First-principles data

## Heusler VFe2Al
r²SCAN results
compression modulus: 240 GPa